First-principles data

With RPBE, we obtain for asymmetric high-angle grain boundary in bcc Mo, Σ33 (-2 -13 5)/(-3 -3 2), 33.6°, with interstitial O impurity (number 47 of 90 candidate sites, most stable first, ranked by a machine-learned force field, solute areal density 0.72 nm⁻²) (remark: not checked against measurements) a segregation energy from its most stable site in bulk Mo (negative if bound) of -0.97 eV.